DFT results

| compound | space group | case | method | result |
|---|---|---|---|---|
| trigonal Ba<sub>3</sub>SrTa<sub>2</sub>O<sub>9</sub> | P-3m1, trigonal | Ge replacing Ta (Ge<sub>Ta</sub>), 1-in-4 replacement | DFT (LDA) | calculated largest E<sub>g</sub> near the Fermi energy 3.202 eV; calculated E<sub>gap</sub> (HOMO-LUMO) 0.000 eV |
| tetragonal CaZnIn<sub>5</sub> | P4/mmm, tetragonal | Hg replacing Zn (Hg<sub>Zn</sub>), 1-in-4 replacement | DFT-HSE06 | substitutional energy 0.11 eV |
| monoclinic Mg<sub>2</sub>Ge<sub>2</sub>S<sub>3</sub>Te<sub>3</sub> | Cm, monoclinic | - | DFT-PBEsol | V/N 24.4 A^3/atom |
| orthorhombic UPO<sub>4</sub>Cl | Cmcm, orthorhombic | (001) facet, 7.0 Å thick film | DFT-HSE06 | total magnetic moment per atom 0.29 μ_B/atom |